r²SCAN+rVV10 gives a stack of two YGaI monolayers (remark: this method failed a lab check: normal stiffness) a perpendicular interlayer spring constant per unit area (k_⊥) of 35.4 GPa/nm.